Computed values

Compound, System, Method, Remark, Result
CsCl-type RhAl(110)–rock-salt TaN(111)–CsCl-type RhAl(110) trilayer with 7 atomic planes of N-terminated TaN, "stack listed bottom to top, 8:12:8 surface unit cells, maximum strain 2.9%, twist between close-packed rows of successive crystals 7° then 7°", r2SCAN, an idealized interface; a layer is distorted or partly rebuilt, net Bader charge of the lower RhAl layer normalised by area -1.3 e/nm²; σ_Bader(TaN) 2.5 e/nm²; net Bader charge per unit area of the upper RhAl -1.2 e/nm²
H/Si(100)-(2×1) with H-Si-Si-H dimers, "etch step (*Si)2(*SiH)Si• + SF4(g) → (*Si)2(*SiH)SiF + SF3(g) (the dangling bond taking F from SF4), periodic slab with a lateral area of 1.18 nm²", RPBE//r2SCAN+rVV10, not checked against measurements; a structure isn't fully relaxed, E(separated products) − E(separated reactants) -1.76 eV; desorption energy E_des of the volatile product -0.68 eV